According to r2SCAN meta-GGA, CuAl2-type In$_2$Ag (at 1 GPa) has a volume change of -1.559 %. According to DFT (PBEsol), SnPd$_3$ (Pmmn) has a lowest zone-centre optic mode frequency (negative when imaginary) of 69.95 1/cm.